DFT results

According to r²SCAN+rVV10, cubic RuAl(100)/orthorhombic Mg2SiO4(100) (remark: this method failed a lab check: work of separation) has an ideal work of separation (W_sep) of 1.77 J/m^2.